Computed values

According to vdW-DF, In2AlGa2P3S3 [Pmm2] has an E_mix (ref. In2Ga3P3S3 and In2Al3P3S3, both Pmm2) of 8.597 meV/atom.